Computed values

Formula  Case  Functional  Remark  Result
aminated monoclinic HfO₂(001) slab with 3.8 NH₂ and 3.8 OH per nm², both in bridge sites  Cl atom (bonded to Hf of the surface; accepting an H bond from N, accepting an H bond from O) of reacted HCl (split into Cl (on Hf) and H (on O)), θ = 0.95 nm⁻²  r2SCAN ΔSCF on r2SCAN+rVV10 geometries  not checked against measurements; the surface is metastable, as it has a lower form; other products may be lower  E_B(Cl 2p3/2) − E_B(Cl 2p3/2, Cl bonded to H in HCl gas) -5.13 eV; initial-state contribution to the Cl 2p3/2 core-level shift relative to Cl bonded to H in gas-phase HCl -2.55 eV; electronic relaxation part of the chlorine 2p3/2 XPS shift, referenced to Cl attached to H in HCl vapour -2.58 eV
InGaZnO4 (R3m) with Pb on 11.1% of the Zn sites (1.4×10²¹ cm⁻³)  crystal with Ga and Zn in separate layers, periodic array of neutral dopants, at the undoped r2SCAN lattice, no spin-orbit coupling  LAK on r2SCAN geometries  not checked against measurements; the conduction band edge is ill-defined  conduction band edge shift ΔE_c on doping (lowest split level) -1.121 eV; spectral weight of the lowest CBM-derived level 39 %; shift of the second-lowest split CBM level upon doping 0.541 eV; fraction of conduction-band-edge spectral weight in the second lowest of the split levels 59 %